Calculated properties

At the rev-vdW-DF2 level, the reaction AlH2(Me-amd)* → AlH(Me-amd)* + H* on Ru(0001) (Me-amd: N,N'-dimethylacetamidinate) (remark: this method puts whole depositions too far uphill) shows a reaction energy relative to isolated adsorbed species, without coadsorbate interactions of -0.11 eV.
At the optB88-vdW//rev-vdW-DF2 level, the SiH$_{2}$SiH$_{2}$(a) → 2 SiH$_{2}$(a) step on a tetragonal MoSi$_{2}$(112) slab with Si termination (remark: not checked against measurements) shows a reaction energy relative to isolated adsorbed species, without coadsorbate interactions of -0.04 eV.
According to r²SCAN+rVV10, the etch step *AgBr + *Br → AgBr2(g) (the Ag is an adatom, and takes Br from the terrace) on Ag(111) with 0.9 Br per nm² on its terrace (1.15 nm² cell) (remark: not checked against measurements) has an energy of reaction to the adsorbed products, desorption energy not included of -0.02 eV and a reaction energy with the product kept adsorbed in its lowest-energy geometry found of -0.11 eV.
According to HSE06-D3(BJ)//r²SCAN+rVV10, the etch step Cl(g) → Cl (on its neighbour Si), with the surface's Ge-Si parted (the first reaction of Cl• near the Ge-Si dimer bond of (*Si)2(*SiCl)GeCl) on Si$_{0.5}$Ge$_{0.5}$(100)-(2×1) with its dimer atoms each bearing one Cl (initial first coordination shell of one Si: Cl at 2.04 Å and Ge at 2.38, 2.39, 2.46 Å, in-plane cell area 1.22 nm²) (remark: not checked against measurements; a structure isn't fully relaxed; its electronic state is in doubt; one random arrangement of the alloy; without the halogen atom's spin-orbit coupling) has a ΔE$_{rxn}$ (separated reactants → product) of -1.52 eV.
According to rev-vdW-DF2, the surface reaction CH$_{3}$CCCCH(ads) + O(ads) → CH$_{2}$CCCCH(ads) + OH(ads) on Mo(110) (remark: not checked against measurements) has a reaction energy relative to isolated adsorbed species, without coadsorbate interactions of 1.16 eV.
According to rev-vdW-DF2, the surface reaction AlF$_{2}$* → AlF* + F* on the Al-terminated γ-TiAl(110) surface (remark: this method puts whole depositions too far uphill) has a reaction energy relative to isolated adsorbed species, without coadsorbate interactions of 0.42 eV.
At the rev-vdW-DF2//r²SCAN+rVV10 level, the reaction O-H* + O-Hf(NMe2)3* → (O)2Hf(NMe2)2* + HNMe2 (later ligand exchange; following O-H* + Hf(NMe2)4 → O-Hf(NMe2)3* + HNMe2; the grafted Hf is bonded to one O and one OH of the surface) on amorphous InGaZnO$_{4}$ with 6.9×10¹⁴ OH/cm² (surface supercell of 1.16 nm²) (remark: not checked against measurements; may be largely strain; one patch of a glass that a learned potential made; other bonds change too) shows a ΔE$_{rxn}$ (separated products) of 0.01 eV, an E$_{rxn}$, adsorbed final state, no desorption of -0.80 eV and an E$_{des}$ of the gaseous product of 0.82 eV.
According to optB88-vdW//rev-vdW-DF2, the reaction NH* + O* → OH* + N* on Si-terminated CoSi2(111) precovered with 5.4 SiCl per nm² (A = 1.12 nm²) (remark: not checked against measurements; the products may have a lower form, or attract) has a reaction energy relative to isolated adsorbed species, without coadsorbate interactions of 0.56 eV.
At the rev-vdW-DF2 level, the reaction Ti(CH3CH(CH3)O)3(NH3)* → Ti(CH3CH(CH3)O)3(NH2)* + H* on N/Ti-terminated TiN(100) (remark: this method puts whole depositions too far uphill) shows a reaction energy relative to isolated adsorbed species, without coadsorbate interactions of -0.72 eV.
At the RPBE//rev-vdW-DF2 level, the reaction cyclo[CH2CH2CH2CH2CHCH]* → cyclo[CH2CH2CH2CHCHCH]* + H* on W(110) (remark: not checked against measurements) shows a reaction energy relative to isolated adsorbed species, without coadsorbate interactions of -0.29 eV.
At the optB88-vdW//r²SCAN+rVV10 level, the reaction O-H* + HfI4 → O-HfI3* + HI on amorphous Ta$_{2}$O$_{5}$ with 4.7 OH per 100 Å² of surface (supercell area of 1.27 nm²) (remark: not checked against measurements; one patch of a glass that a learned potential made; the slab has a lower form) shows a reaction energy with the products still adsorbed, referenced to the separated reactants of -2.23 eV, a ΔE$_{r}$ for non-interacting reactants going to non-interacting products of -1.66 eV and a product desorption energy of 0.57 eV.
At the rev-vdW-DF2 level, the surface reaction CH$_{3}$CH(CH$_{3}$)NC(CH$_{3}$)NC(CH$_{2}$)CH$_{3}$_ads → CH$_{3}$CH(CH$_{3}$)NC(CH$_{3}$)N_ads + CH$_{3}$CCH$_{2}$_ads at the Al-terminated (001) surface of θ-CuAl$_{2}$ (remark: not checked against measurements) shows a reaction energy relative to isolated adsorbed species, without coadsorbate interactions of -1.05 eV.
According to r²SCAN on r²SCAN+rVV10 geometries, the reaction La-O + H2O → La-OH + H-O of one molecule with one La-O bond in a-LaAlO$_{3}$ (for cleavage of one typical La–O bond of length 2.5 Å, La center bound to 8 O, departing O bound to 1 Al and 3 La, angles at O of 92°, 98° and 104° to the bond) (remark: the same calculation in r2SCAN+rVV10 missed its lab check on reaction energies; a learned potential made the glass; other bonds change too; the search is unsure in glasses with a metal; the attacked bond doesn't fully break) has a reaction energy relative to the gas-phase molecule and the pristine glass (negative = exothermic) of -0.08 eV.
At the rev-vdW-DF2 level, the reaction CH3CH2CH2C* → CH3CH2CHC* + H* on Ru/Si-terminated CsCl-type RuSi(110) (remark: not checked against measurements) shows a reaction energy relative to isolated adsorbed species, without coadsorbate interactions of -0.09 eV.
At the HSE06-D3(BJ)//r²SCAN+rVV10 level, the reaction [C6H5N]H* + MoCl5 → [C6H5N]MoCl4* + HCl at a full inhibitor layer of aniline (bound by aniline → C6H6N* + H*; 1.4 per nm²) on dried amorphous SiO2, with strained, exposed Si and 1.4 free OH per nm² (1.45 nm² cell) (remark: not checked against measurements; one patch of a glass that a learned potential made; the slab has a lower form) shows a reaction energy with the products still adsorbed, referenced to the separated reactants of -0.54 eV and a ΔE$_{r}$ for non-interacting reactants going to non-interacting products of -0.12 eV.
According to RPBE//rev-vdW-DF2, SiOC(CH$_{3}$)(CHC(CH$_{3}$)(O))_ad → acac_ad + Si_ad on iridium (111) (acac: acetylacetonate) (remark: not checked against measurements) has a reaction energy relative to isolated adsorbed species, without coadsorbate interactions of 0.18 eV.
At the PBE0-D3(BJ) on r²SCAN+rVV10 geometries level, the reaction Si-H + H2 → Si-H + H2 of one molecule with one Si-H bond in amorphous hydrogenated silicon with 10 at.% hydrogen content (simulated as H$_{12}$Si$_{108}$) (at one 1.5 Å bond picked for a low product, with the attacked Si bonded to 1 H and 3 Si, and the leaving H to 1 Si) (remark: the same calculation in r2SCAN+rVV10 missed its lab check on reaction energies; a learned potential made the glass; some cells of the glass have a lower form; an exchange, so it measures only a rearrangement of the glass; counted from a lower form of the glass) shows an E(reacted glass) + E(gas-phase by-product) − E(pristine glass) − E(gas-phase reactant) of 0.00 eV.
At the r²SCAN+rVV10//rev-vdW-DF2 level, the reaction Ni(tmeda)* + O* → Ni(CH3N(CH3)CH2CHN(CH3)CH3)* + OH* on Ni(111) (tmeda: tetramethylethylenediamine) (remark: this method puts whole depositions too far uphill) shows a reaction energy relative to isolated adsorbed species, without coadsorbate interactions of 0.69 eV.
According to ωB97M-V//r²SCAN+rVV10, the reaction O-H* + Mo(NMe2)4 → O-Mo(NMe2)3* + HNMe2 (Mo(NMe2)4 = tetrakis(dimethylamido)molybdenum) on amorphous Al$_{2}$O$_{3}$ with 7.2 OH per 100 Å² of surface (supercell area of 1.11 nm²) (remark: not checked against measurements; one patch of a glass that a learned potential made; the slab has a lower form) has a ΔE$_{r}$ for non-interacting reactants going to non-interacting products of -0.85 eV and a reaction energy from the separated reactants to the separated products, with the surface annealed of -1.61 eV.
According to r²SCAN+rVV10//rev-vdW-DF2, the reaction Mo((CH3)3CNH)N* → MoN* + (CH3)3CNH* on Mo/N-terminated β-Mo2N(001) (remark: this method puts whole depositions too far uphill) has a reaction energy relative to isolated adsorbed species, without coadsorbate interactions of 0.68 eV.
At the r²SCAN+rVV10 level, the reaction HfCl4 → HfCl3* + Cl* (with further changes of bonds) on NiSi(010) (bare, space group Pnma, shortest axis b) (supercell area of 1.13 nm²) (remark: not checked against measurements; other bonds change too; the product is barely a minimum; the slab has a lower form) shows a reaction energy with the products still adsorbed, referenced to the separated reactants of -1.74 eV.
According to r²SCAN+rVV10, the reaction O-H* + Hf(NMe2)4 → O-Hf(NMe2)3* + HNMe2 (Hf(NMe2)4 = tetrakis(dimethylamido)hafnium) at a full inhibitor layer of hexafluoroacetylacetone (enol) (bound by Hhfac + OH* → C5HO2F6* + H2O; 2.5 per nm²) on amorphous HfO$_{2}$ with 6.7 OH per 100 Å² of surface (supercell area of 1.19 nm²) (remark: not checked against measurements; a surface atom is drawn up, over an unknown barrier; one patch of a glass that a learned potential made) has a reaction energy with the products still adsorbed, referenced to the separated reactants of 0.62 eV and a ΔE$_{r}$ for non-interacting reactants going to non-interacting products of 0.49 eV.
At the optB88-vdW//rev-vdW-DF2 level, the elementary step BCl(ads) + H(ads) → HCl(ads) + B(ads) on Rh(111) (remark: not checked against measurements) shows a reaction energy relative to isolated adsorbed species, without coadsorbate interactions of 1.74 eV.
According to r²SCAN on r²SCAN+rVV10 geometries, the reaction Si-C + NH3 → Si-NH2 + H-C of one molecule with one Si-C bond in SiOCN glass (H atomic fraction 11%, model stoichiometry Si$_{40}$O$_{40}$N$_{18}$C$_{10}$H$_{14}$) (at one 1.89 Å bond picked for a low transition state, with the attacked Si bonded to 2 O, 1 N and 1 C, and the leaving C to 2 H and 2 Si at angles of 101°, 111° and 118° to the bond) (remark: the same calculation in r2SCAN+rVV10 missed its lab check on reaction energies; the glass is a bond-switching model) has a reaction energy relative to the gas-phase molecule and the pristine glass (negative = exothermic) of -0.77 eV.